Simulation summary

At the mBJ level, Mg4Cd3O7 (Imm2) (uniaxial [010] strain of +1%, laterally clamped) shows a direction-averaged hole mass mh (harmonic mean) of 1.800 m₀.

According to PBE, SnTiCa2O6 (Pmm2) (external pressure of 4 GPa) (remark: doubtful) has a direction-averaged hole mass mh (harmonic mean) of 1.536 m₀.